According to LAK on r²SCAN geometries, an O atom (bonded to 3 Ga; 2.97 Å from the defect) at an O vacancy holding one H (charge +1; as H on metal; the missing O was bonded to 1 Ga and 2 Zn; nearest metals Zn at 1.6 Å, Zn at 1.9 Å, Ga at 2.8 Å, Ga at 3.2 Å and Ga at 3.4 Å) in gallium zinc oxide (amorphous, 1 Ga per 1 Zn) (remark: such values missed their lab check; a learned potential made the glass; includes a lasting rearrangement of the glass) has a quadrupole coupling C_Q of ¹⁷O of 4.52 MHz.

According to r²SCAN+rVV10, the etch step *GaBr + HBr(g) → *GaBr-Br + H (on 1 P), where Br is shared with Ga (HBr splitting its H-Br bond; once the site has reacted with 1 HBr) on bare GaP(110) surface (simulation cell with a 1.25 nm² cross-section parallel to the surface) (remark: the product is barely a minimum) has a length of the new Ga-Br bond in the product of 2.53 Å.